We ran r²SCAN on a neutral Ir-on-Mn antisite in intermetallic TaMnIrRh (I-4m2, #119) (32-atom cell, from the pure elements) (remark: doubtful: it relaxed to a cell whose proportions differ from the given one's by over 8%) and found that its E_form is 0.30 eV.